DFT results

When rhombohedral CoSnS₃ [R3c, no. 161] (FM ordering) is calculated with DFT (PBE), the largest local spin magnetic moment μ_spin is 0.906 μB.
When orthorhombic MnS [Cmc2₁, no. 36] ([100] axis strained uniaxially by +1.5%) is calculated with r2SCAN meta-GGA, the largest local spin magnetic moment μ_spin is 4.174 μB. Experimentally, unstrained MnS (α, Fm-3m) has an ordered moment of 5 μB (for Mn, 4.2 K).
When triclinic Cs₄MnSn₂O₇ [P1̄, no. 2] is calculated with PBE+U, the largest local spin magnetic moment μ_spin is 4.570 μB.
We ran PBE+U on Ca3Ir2CrO9 [Cmcm] and found that its largest local spin magnetic moment μ_spin is 2.860 μB.
We ran HSEsol on HfMoTi2O8 [Cmm2] and found that its largest local spin magnetic moment μ_spin is 1.570 μB.
We ran r2SCAN meta-GGA on tetragonal CdFe₂O₄ [I4₁/amd, no. 141] (under +1.5% shear between [110] and [001]) and found that its largest local spin magnetic moment μ_spin is 4.081 μB, its E(ε) − E(0) is 0.602 meV/atom and its stress in shear is 1.055 GPa.
We ran DFT (PBE) on monoclinic KCr₃O₈ [C2/m, no. 12] (FM ordering) and found that its largest local spin magnetic moment μ_spin is 2.485 μB.
When triclinic RbV₈O₁₆ [P1̄, no. 2] is calculated with r2SCAN meta-GGA, the largest local spin magnetic moment μ_spin is 1.390 μB.
When hexagonal MoReSe₄ [P6̄m2, no. 187] is calculated with DFT-LDA (remark: doubtful), the largest local spin magnetic moment μ_spin is 0.000 μB.
We ran DFT (PBEsol) on trigonal Li₂MnF₆ [P3̄1c, no. 163] and found that its largest local spin magnetic moment μ_spin is 2.377 μB and its energy relative to the P3̄m1 phase is -18.11 meV/atom.
We ran PBE+U on Ag2CoSiO4 [Pc] and found that its largest local spin magnetic moment μ_spin is 2.700 μB.
When rhombohedral Cs₂Mn₃GeF₁₂ [R3̄m, no. 166] is calculated with r2SCAN meta-GGA, the largest local spin magnetic moment μ_spin is 4.610 μB.
When MnNiF4 [Cmmm] (+2% biaxial strain in the (001) plane, other dimensions held) is calculated with DFT (PBEsol), the largest local spin magnetic moment μ_spin is 4.445 μB, the E(ε) − E(0) is 5.200 meV/atom and the mean biaxial stress (tension positive) is 4.156 GPa.
We ran r2SCAN meta-GGA on triclinic V₇ZnO₁₂ [P1̄, no. 2] and found that its largest local spin magnetic moment μ_spin is 1.850 μB.
When orthorhombic Mn₂IrC₂ [Cmcm, no. 63] is calculated with DFT (PBE), the largest local spin magnetic moment μ_spin is 2.880 μB.
We ran DFT (PBEsol) on an atomically thin sheet of NbVS₂Se₂ (remark: doubtful) and found that its largest local spin magnetic moment μ_spin is 0.530 μB.